First-principles data

At the r²SCAN+rVV10 level, rhombohedral ZnNi3S4 in R3m, No. 160 (remark: the magnetic order is undecided) shows a highest magnetic moment on any atom of 0.89 μB, a volume magnetization μ_0M of 0.00 T and an unsigned degree of spin polarisation at E_F of 0.00 %.